## Zr3Ir6Fe2Co (C2/m)
PBEsol+DMFT results
calculated band gap: 0.00 eV

## SrHfO3 (R-3c)
DD-RSH-CAM results
calculated band gap: 6.90 eV
measured: SrHfO3 (cubic perovskite, Pm-3m): band gap 6.1 eV

## lutetium niobium selenide (LuNbSe4) (P2/c, monoclinic)
GGA-PBEsol results
remark: doubtful: the gap is so narrow that the bands may be crossed or inverted
calculated band gap: 0.14 eV

## Fe2Ni4MgHgN2 (I4/mmm)
PBEsol+SOC results
calculated band gap: 0.00 eV

## cerium tin oxide (CeSnO4) (P4/mmm, tetragonal), -4.5% biaxial strain in (001), no Poisson relaxation
r2SCAN meta-GGA results
calculated band gap: 1.68 eV

## lanthanum gold oxide (LaAuO2) (P63/mmc, hexagonal)
TPSSh results
calculated band gap: 3.37 eV

## intermetallic YGa3 (Pm-3m, cubic)
HSE06 hybrid DFT results
calculated band gap: 0.00 eV

## B2PSb (P-4m2, tetragonal), applied [110]–[001] shear of +2.25%
GW (G0W0 from PBE) results
calculated band gap: 1.06 eV